First-principles data

According to DFT (LDA), Fe2Co5Ge (Pbam) has a D(E) averaged from about 0.4 eV below to about 0.4 eV above EF of 1.030 states/eV per atom, a spin polarization around the Fermi energy of -34.38 % and a maximum local spin moment of 2.599 Bohr magnetons. According to r²SCAN+rVV10, a neutral V_Co center in CoCuAl6 (Pmmm) (32-atom supercell, referenced to the pure elements) has a formation enthalpy of 1.29 eV. At the r²SCAN+rVV10 level, a (11-20)-oriented CsFeGaF6 surface (P312) (5.4 Å thin film) shows an electron affinity of 2.13 eV. According to mBEEF, a Ga_Si center (site 2 of 5) in Sn2Si5C6Ge (Cm) (with 20% gallium) has a D(E) averaged from about 0.4 eV below to about 0.4 eV above EF of 0.154 states/eV per atom. According to DFT-r2SCAN, the (0001) surface of Mg4PdZn2 (R-3m) (21.6 Å film) has a mean nearest-neighbour distance of 2.708 angstrom, a slab thickness between the outermost nuclei of 19.79 angstrom and a minimum interatomic distance of 2.665 angstrom. At the PET-OMat-S (machine-learned potential) level, a (1 1 0)-oriented Sc2RuIn surface (P4/mmm) (9.2 Å thin film) shows a surface energy per unit area of 1.40 J m-2. According to DFT-PBEsol, a neutral V_Al center (next to 10 Mg) in BaMg9Al3 (P-1) (26-atom simulation cell) has a D(E) averaged from about 0.4 eV below to about 0.4 eV above EF of 0.415 states/eV per atom. According to DFT-HSE06, a (11-20)-oriented TlGeSbBr6 surface (P312) (14.3 Å thin film) (remark: doubtful: the cells may differ in a second way, such as a distortion that only some of them made, so their differences needn't come from the stated change) has a calculated min. direct gap of 3.129 eV. According to DFT-r2SCAN, a (1 0 0)-oriented In2Al3Sb5 surface (Imm2) (8.9 Å thin film) has a calculated bandgap energy of 1.12 eV. According to DFT-r2SCAN, Ba substituting for La in La2Cu2O5 (P42/m) (1 in 8) has a D(E) averaged from about 0.4 eV below to about 0.4 eV above EF of 0.362 states/eV per atom. At the DFT-PBEsol level, a Ni_Zn center in stannite Cu2ZnSiTe4 (I-42m) (1 in every 4 substituted) (remark: doubtful) shows a substitution energy of 0.81 eV. According to DFT-r2SCAN, a (11-20)-oriented CaScB4 surface (P6/mmm) (7.9 Å thin film) has a D(E) averaged from about 0.2 eV below to about 0.2 eV above EF of 0.296 states/eV per atom. At the HISS level, a (1 0 0)-oriented LiYS2 surface (I41/amd) (10.8 Å thin film) (remark: doubtful: it includes the strain energy of another functional's geometry) shows a surface energy per unit area of 0.51 J m-2. At the r²SCAN+rVV10 level, BaMnFeAs2 (I-4m2) shows a magnetization M of 1.45 μB/atom. According to LAK, VPd (P4/nmm) has a calculated bandgap energy of 0.00 eV. According to DFT-HSE06, a (0 1 0)-oriented LiCdInSe3 surface (Cm) (8.4 Å thin film) has a calculated min. direct gap of 2.697 eV.